According to r2SCAN on HSE06 geometries, the Al_Ge-F_O complex in alpha-quartz GeO2 (charge +1, spin 1/2, about C1 symmetry, nucleus: Ge with 4 O at 1.73 to 1.74 Å, 3.54 Å from the atom with the most spin) (remark: HSE06, which gave the structure, may spread the hole too far; the isotropic part lacks core polarization) has an isotropic ⁷³Ge hyperfine coupling a of 2.53 MHz and an axial ⁷³Ge hyperfine coupling b (A∥ = a + 2b) of -0.06 MHz.
At the DD-PBE0 on HSE06 geometries level, C on Ge's site next to a vacancy of Ge in diamond-cubic Ge (Fd-3m) (at the measured lattice, charge -2, spin 1, about Cs symmetry, nucleus: Ge with 4 Ge at 2.46 to 2.51 Å, 4.92 Å from the atom with the most spin, mean of 2 alike) (remark: the isotropic part lacks core polarization) shows an isotropic ⁷³Ge hyperfine coupling a of -3.42 MHz and an axial ⁷³Ge hyperfine coupling b (A∥ = a + 2b) of -0.52 MHz.